Simulation summary

We ran DFT-PBEsol on the (100) surface of SrNiAgGe (P4/nmm) (4.0 Å film) and found that its density of states within about 0.2 eV of the Fermi level is 0.924 states/eV per atom. When Ni_{Rh} in GePtRh (F4̄3m) (1 in 8) is calculated with SevenNet-l3i5 (machine-learned potential), the substitution energy is 0.40 eV. When the (010) surface of Ag2HgGeS3Te (Cm) (12.0 Å film) is calculated with r2SCAN+D3(BJ), the surface energy is 0.43 J/m². We ran DFT-PBEsol on a (100)-oriented film of GeLaMg₂Sn (about 9 Å thick, with Al for the outermost Mg) and found that its density of states within about 0.2 eV of the Fermi level is 0.565 states/eV per atom. When La_{Sc} in BiPSc₂ (R3̄m) (1 in 14) is calculated with hybrid DFT (HSE06), the density of states within about 0.4 eV of the Fermi level is 0.245 states/eV per atom. When Ga_{Pt}⁰ in Ga₆PtSr (P4/mmm) (32-atom cell) is calculated with AM05 (remark: doubtful), the density of states within about 0.4 eV of the Fermi level is 0.266 states/eV per atom. When Ir₃MoTi₄ (I4/mmm) is calculated with DFT (LDA), the calculated band gap is 0.00 eV. We ran DFT-PBEsol on Cd_{Al} in AlBaCuZn (R3m) (1 in 8) and found that its density of states within about 0.4 eV of the Fermi level is 0.555 states/eV per atom. When Si_{C} (next to 1 Al) in Al₃C₄Y₅ (P4/mbm) (1 in 16) is calculated with hybrid DFT (HSE06), the density of states within about 0.4 eV of the Fermi level is 0.230 states/eV per atom. When Pd2As3N (P21) is calculated with SCAN, the density of states within about 0.4 eV of the Fermi level is 0.284 states/eV per atom. We ran DFT-PBEsol on As₃Ga₈N₂PSb₂ (C2) and found that its formation energy is -0.23 eV per atom. We ran hybrid DFT (HSE06) on Mg₅S₉SbZn₃ (P1) (middle pair) and found that its lattice constant a is 8.742 Å, its lattice constant b is 8.869 Å, its lattice constant c is 11.45 Å and its shortest distance between the two Sb atoms is 4.684 Å. We ran rVV10 on Nb₂S₆V (P3̄1m) and found that its density of states within about 0.4 eV of the Fermi level is 0.562 states/eV per atom, its spin polarisation near the Fermi level is 15.44 %, its shear modulus (Hill average) is 29.71 GPa, its Young's modulus (Hill average) is 72.89 GPa, its highest zone-centre vibration of the computed cell is 373.1 cm⁻¹ and its largest spin moment on one atom is 1.132 μB. When a neutral Sr vacancy (12-fold site) in SrLaO (P-1) (36-atom cell, from the pure elements) is calculated with DFT-PBEsol, the formation energy is 1.04 eV. When Ga_{Sn} in SnTi₃ (Pm3̄m) (1 in 8) is calculated with optB86b-vdW (remark: doubtful: it includes the strain energy of another functional's geometry), the substitution energy is -0.10 eV. When Pb6Sn4S6Te3Se (Cm) is calculated with DFT (r2SCAN) (remark: doubtful: the gap is so narrow that the bands may be inverted), the electron effective mass is 0.12 electron masses.